Computed values

Compound & Symmetry & Method & Result \\
\hline
TiTa2Mn3 & P4/mmm & DFT-r2SCAN & plasma frequency ωp 4.78 eV; √⟨v_F²⟩ 5.13 ×10⁵ m/s; product of resistivity and mean free path 12.1 ×10⁻¹⁶ Ω m²; ħω_p,min 4.59 eV; max. plasma freq. 4.88 eV; ρ × λ (best axis) 11.9 ×10⁻¹⁶ Ω m² \\
HfCo4Cu & F-43m & DFT-r2SCAN & plasma frequency ωp 4.29 eV; √⟨v_F²⟩ 2.92 ×10⁵ m/s; product of resistivity and mean free path 9.11 ×10⁻¹⁶ Ω m²; transport spin polarization Pt 28 % \\
BaPtSn2 & Cmcm & DFT-r2SCAN & plasma frequency ωp 3.86 eV; √⟨v_F²⟩ 6.45 ×10⁵ m/s; product of resistivity and mean free path 22.3 ×10⁻¹⁶ Ω m²; ħω_p,min 2.86 eV; max. plasma freq. 4.40 eV; ρ × λ (best axis) 16.7 ×10⁻¹⁶ Ω m² \\
ScRu4Ga3 & Pmmm & DFT-r2SCAN & plasma frequency ωp 4.71 eV; √⟨v_F²⟩ 4.58 ×10⁵ m/s; product of resistivity and mean free path 11.7 ×10⁻¹⁶ Ω m²; ħω_p,min 3.22 eV; max. plasma freq. 6.11 eV; ρ × λ (best axis) 7.47 ×10⁻¹⁶ Ω m² \\
Ca2Ag5Ga5 & Pmmm & DFT-r2SCAN & plasma frequency ωp 5.49 eV; √⟨v_F²⟩ 8.29 ×10⁵ m/s; product of resistivity and mean free path 14.6 ×10⁻¹⁶ Ω m²; ħω_p,min 4.81 eV; max. plasma freq. 6.13 eV; ρ × λ (best axis) 12.1 ×10⁻¹⁶ Ω m² \\
Ag5AsS5 & C2/m & DFT-r2SCAN & plasma frequency ωp 3.57 eV; √⟨v_F²⟩ 4.98 ×10⁵ m/s; product of resistivity and mean free path 20.2 ×10⁻¹⁶ Ω m²; ħω_p,min 2.98 eV; max. plasma freq. 4.28 eV; ρ × λ (best axis) 14.1 ×10⁻¹⁶ Ω m² \\
CoRh4Zn2Ge & P4/mmm & DFT-r2SCAN & plasma frequency ωp 4.02 eV; √⟨v_F²⟩ 5.81 ×10⁵ m/s; product of resistivity and mean free path 21.1 ×10⁻¹⁶ Ω m²; ħω_p,min 3.83 eV; max. plasma freq. 4.10 eV; ρ × λ (best axis) 19.0 ×10⁻¹⁶ Ω m² \\
Cu3Pd4O12 & Im-3 & DFT-r2SCAN & plasma frequency ωp 2.20 eV; √⟨v_F²⟩ 2.17 ×10⁵ m/s; product of resistivity and mean free path 25.6 ×10⁻¹⁶ Ω m² \\
Ca5In2Ga2 & Cmce & DFT-r2SCAN & plasma frequency ωp 2.64 eV; √⟨v_F²⟩ 4.02 ×10⁵ m/s; product of resistivity and mean free path 30.9 ×10⁻¹⁶ Ω m²; ħω_p,min 2.16 eV; max. plasma freq. 2.91 eV; ρ × λ (best axis) 27.4 ×10⁻¹⁶ Ω m² \\
RhPdCu3 & Cm & DFT-r2SCAN & plasma frequency ωp 4.16 eV; √⟨v_F²⟩ 3.59 ×10⁵ m/s; product of resistivity and mean free path 11.7 ×10⁻¹⁶ Ω m²; ħω_p,min 3.23 eV; max. plasma freq. 5.08 eV; ρ × λ (best axis) 7.77 ×10⁻¹⁶ Ω m² \\
Mn3CoRu2As3 & Amm2 & DFT-r2SCAN & plasma frequency ωp 2.62 eV; √⟨v_F²⟩ 3.19 ×10⁵ m/s; product of resistivity and mean free path 25.0 ×10⁻¹⁶ Ω m²; ħω_p,min 2.01 eV; max. plasma freq. 3.36 eV; ρ × λ (best axis) 16.4 ×10⁻¹⁶ Ω m² \\
AuSb & P6_3/mmc & DFT-r2SCAN & plasma frequency ωp 7.91 eV; √⟨v_F²⟩ 11.7 ×10⁵ m/s; product of resistivity and mean free path 9.63 ×10⁻¹⁶ Ω m²; ħω_p,min 7.71 eV; max. plasma freq. 8.28 eV; ρ × λ (best axis) 8.68 ×10⁻¹⁶ Ω m² \\
HfZrAu & P4/mmm & DFT-r2SCAN & plasma frequency ωp 3.57 eV; √⟨v_F²⟩ 5.24 ×10⁵ m/s; product of resistivity and mean free path 21.8 ×10⁻¹⁶ Ω m²; ħω_p,min 3.15 eV; max. plasma freq. 3.77 eV; ρ × λ (best axis) 19.6 ×10⁻¹⁶ Ω m² \\
CoNi6Sn & P-6m2 & DFT-r2SCAN & plasma frequency ωp 4.23 eV; √⟨v_F²⟩ 2.71 ×10⁵ m/s; product of resistivity and mean free path 11.3 ×10⁻¹⁶ Ω m²; ħω_p,min 3.90 eV; max. plasma freq. 4.81 eV; ρ × λ (best axis) 9.70 ×10⁻¹⁶ Ω m² \\
La2AgC & Cmcm & DFT-r2SCAN & plasma frequency ωp 3.09 eV; √⟨v_F²⟩ 3.99 ×10⁵ m/s; product of resistivity and mean free path 21.5 ×10⁻¹⁶ Ω m²; ħω_p,min 1.84 eV; max. plasma freq. 3.77 eV; ρ × λ (best axis) 14.9 ×10⁻¹⁶ Ω m² \\
ScZr2Co3 & P-3m1 & DFT-r2SCAN & plasma frequency ωp 3.92 eV; √⟨v_F²⟩ 4.77 ×10⁵ m/s; product of resistivity and mean free path 15.9 ×10⁻¹⁶ Ω m²; ħω_p,min 3.80 eV; max. plasma freq. 3.97 eV; ρ × λ (best axis) 15.4 ×10⁻¹⁶ Ω m² \\
Zr4CSb2P & P-3m1 & DFT-r2SCAN & plasma frequency ωp 3.02 eV; √⟨v_F²⟩ 3.61 ×10⁵ m/s; product of resistivity and mean free path 21.1 ×10⁻¹⁶ Ω m²; ħω_p,min 2.96 eV; max. plasma freq. 3.15 eV; ρ × λ (best axis) 20.3 ×10⁻¹⁶ Ω m² \\
MnAu2Zn2 & C2/m & DFT-r2SCAN & plasma frequency ωp 4.70 eV; √⟨v_F²⟩ 7.67 ×10⁵ m/s; product of resistivity and mean free path 18.0 ×10⁻¹⁶ Ω m²; ħω_p,min 4.07 eV; max. plasma freq. 5.25 eV; ρ × λ (best axis) 14.4 ×10⁻¹⁶ Ω m² \\
Ti4RhPd & Cmmm & DFT-r2SCAN & plasma frequency ωp 4.01 eV; √⟨v_F²⟩ 3.93 ×10⁵ m/s; product of resistivity and mean free path 12.8 ×10⁻¹⁶ Ω m²; ħω_p,min 3.52 eV; max. plasma freq. 4.37 eV; ρ × λ (best axis) 11.7 ×10⁻¹⁶ Ω m² \\
Ba2Au5Ga5 & Amm2 & DFT-r2SCAN & plasma frequency ωp 2.97 eV; √⟨v_F²⟩ 5.16 ×10⁵ m/s; product of resistivity and mean free path 31.9 ×10⁻¹⁶ Ω m²; ħω_p,min 2.66 eV; max. plasma freq. 3.31 eV; ρ × λ (best axis) 26.4 ×10⁻¹⁶ Ω m² \\
TaSeS2 & Pnma & DFT-r2SCAN & plasma frequency ωp 3.36 eV; √⟨v_F²⟩ 7.64 ×10⁵ m/s; product of resistivity and mean free path 36.2 ×10⁻¹⁶ Ω m²; max. plasma freq. 5.63 eV; ρ × λ (best axis) 13.4 ×10⁻¹⁶ Ω m² \\
LaNi2Zn & R-3m & DFT-r2SCAN & plasma frequency ωp 3.83 eV; √⟨v_F²⟩ 4.34 ×10⁵ m/s; product of resistivity and mean free path 15.8 ×10⁻¹⁶ Ω m²; ħω_p,min 2.75 eV; max. plasma freq. 4.28 eV; ρ × λ (best axis) 13.3 ×10⁻¹⁶ Ω m² \\
Sc3AuN & Pm-3m & DFT-r2SCAN & plasma frequency ωp 2.43 eV; √⟨v_F²⟩ 1.56 ×10⁵ m/s; product of resistivity and mean free path 18.2 ×10⁻¹⁶ Ω m²; transport spin polarization Pt -24 % \\
BaAu2Ge2 & P4/nmm & DFT-r2SCAN & plasma frequency ωp 4.60 eV; √⟨v_F²⟩ 6.60 ×10⁵ m/s; product of resistivity and mean free path 16.2 ×10⁻¹⁶ Ω m²; ħω_p,min 3.19 eV; max. plasma freq. 5.16 eV; ρ × λ (best axis) 12.7 ×10⁻¹⁶ Ω m² \\
MgPt3Si & Cm & DFT-r2SCAN & plasma frequency ωp 3.43 eV; √⟨v_F²⟩ 5.26 ×10⁵ m/s; product of resistivity and mean free path 23.4 ×10⁻¹⁶ Ω m²; ħω_p,min 3.02 eV; max. plasma freq. 3.80 eV; ρ × λ (best axis) 19.5 ×10⁻¹⁶ Ω m² \\
Ca2Rh3ZnGa4 & P-4m2 & DFT-r2SCAN & plasma frequency ωp 4.66 eV; √⟨v_F²⟩ 5.61 ×10⁵ m/s; product of resistivity and mean free path 13.4 ×10⁻¹⁶ Ω m²; ħω_p,min 3.86 eV; max. plasma freq. 5.01 eV; ρ × λ (best axis) 11.3 ×10⁻¹⁶ Ω m² \\
SrFeRhP2 & I-4m2 & DFT-r2SCAN & plasma frequency ωp 2.27 eV; √⟨v_F²⟩ 2.03 ×10⁵ m/s; product of resistivity and mean free path 21.7 ×10⁻¹⁶ Ω m²; ħω_p,min 1.49 eV; max. plasma freq. 2.57 eV; ρ × λ (best axis) 17.1 ×10⁻¹⁶ Ω m² \\
TaIrZn & P-62m & DFT-r2SCAN & plasma frequency ωp 3.49 eV; √⟨v_F²⟩ 3.08 ×10⁵ m/s; product of resistivity and mean free path 14.4 ×10⁻¹⁶ Ω m²; ħω_p,min 2.96 eV; max. plasma freq. 4.36 eV; ρ × λ (best axis) 9.08 ×10⁻¹⁶ Ω m² \\
ScMg3 & P4/mmm & DFT-r2SCAN & plasma frequency ωp 4.64 eV; √⟨v_F²⟩ 5.10 ×10⁵ m/s; product of resistivity and mean free path 13.0 ×10⁻¹⁶ Ω m²; ħω_p,min 4.31 eV; max. plasma freq. 5.25 eV; ρ × λ (best axis) 11.8 ×10⁻¹⁶ Ω m² \\
Ni2RhPt8 & P-1 & DFT-r2SCAN & plasma frequency ωp 3.88 eV; √⟨v_F²⟩ 2.75 ×10⁵ m/s; product of resistivity and mean free path 10.6 ×10⁻¹⁶ Ω m²; ħω_p,min 3.56 eV; max. plasma freq. 4.16 eV; ρ × λ (best axis) 9.45 ×10⁻¹⁶ Ω m² \\
Tb2Rh3Ge5 & Ibam & DFT-r2SCAN & plasma frequency ωp 2.66 eV; √⟨v_F²⟩ 3.29 ×10⁵ m/s; product of resistivity and mean free path 25.6 ×10⁻¹⁶ Ω m²; ħω_p,min 2.36 eV; max. plasma freq. 2.90 eV; ρ × λ (best axis) 22.2 ×10⁻¹⁶ Ω m² \\
La2In5Bi5 & C2/m & r2SCAN+rVV10 & plasma frequency ωp 3.48 eV; √⟨v_F²⟩ 5.82 ×10⁵ m/s; product of resistivity and mean free path 25.7 ×10⁻¹⁶ Ω m²; ħω_p,min 2.16 eV; max. plasma freq. 4.27 eV; ρ × λ (best axis) 18.6 ×10⁻¹⁶ Ω m² \\